DFT results

Mg2Hg2SeS3 (Pm) by PBEsol => electron effective mass 0.13 m_e